Simulation summary

| formula | symmetry | system | theory | result |
|---|---|---|---|---|
| W4MoC4 | I4/m | on the lattice of Ta4MoC4 | r²SCAN | nearest-neighbor distance averaged over all atoms 2.115 Å; ⟨d_NN⟩ (W site, 5-fold coordination) 2.185 Å |
| Y2S3 | C2/c | on the lattice of Sc2S3 | r²SCAN | nearest-neighbor distance averaged over all atoms 2.584 Å; ⟨d_NN⟩ (Y site, 6-fold coordination) 2.616 Å |